Within r2SCAN meta-GGA, ordered Hf<sub>0.5</sub>Ti<sub>0.5</sub>WO<sub>4</sub> in P2/m, #10 (-2.4% biaxial strain in the (001) plane) is found to have a longest W bond length in the first coordination shell of 2.039 Å and a strain component in the direction normal to (001) of 3.023 %. WMo<sub>5</sub> in C2/m, #12 (+3% biaxial strain in the (100) plane) was studied in r2SCAN meta-GGA, where its longest W bond length in the first coordination shell equals 2.815 Å and its strain component in the direction normal to (100) equals -2.448 %. W2Mo5 in C2/m (at 5 GPa) was studied in r2SCAN meta-GGA, where its longest W bond length in the first coordination shell equals 2.728 Å and its relative volume change equals -1.681 %. Within DFT (PBEsol), NbW<sub>2</sub>Mo<sub>2</sub> in Fmm2, #42 is found to have a longest W bond length in the first coordination shell of 3.212 Å. monoclinic tungstic oxide in P2<sub>1</sub>/c, #14 (-0.8% biaxial strain in the (001) plane) was studied in DFT (PBEsol), where its longest W bond length in the first coordination shell equals 2.108 Å and its strain component in the direction normal to (001) equals 0.394 %. ordered Hf<sub>0.5</sub>Zr<sub>0.5</sub>WMo in Imm2, #44 was studied in r2SCAN meta-GGA, where its longest W bond length in the first coordination shell equals 2.696 Å. Li<sub>2</sub>NiW<sub>2</sub>O<sub>8</sub> in P-1, #2 (+2% biaxial strain in the (010) plane) was studied in DFT (PBE), where its longest W bond length in the first coordination shell equals 2.298 Å and its strain component in the direction normal to (010) equals -1.321 %. ordered W<sub>0.25</sub>Mo<sub>0.75</sub>S<sub>2</sub> in Imm2, #44 was studied in PBE+D3(BJ), where its longest W bond length in the first coordination shell equals 2.405 Å. W2MoSi6 in C222 was studied in DFT (PBEsol), where its longest W bond length in the first coordination shell equals 2.661 Å. Within r2SCAN meta-GGA, ordered Ta<sub>0.5</sub>Nb<sub>0.5</sub>WC<sub>2</sub> in P2/m, #10 (+0.5% biaxial strain in the (100) plane) is found to have a longest W bond length in the first coordination shell of 2.205 Å and a strain component in the direction normal to (100) of -0.425 %. Within r2SCAN meta-GGA, TiWSi<sub>4</sub> in Amm2, #38 (-2.4% biaxial strain in the (001) plane) is found to have a longest W bond length in the first coordination shell of 2.740 Å and a strain component in the direction normal to (001) of 3.189 %. ordered W<sub>0.25</sub>Mo<sub>0.75</sub> in P2/m, #10 (+1.2% uniaxial strain along [001]) was studied in r2SCAN meta-GGA, where its longest W bond length in the first coordination shell equals 2.760 Å and its mean strain normal to the load axis equals -0.342 %.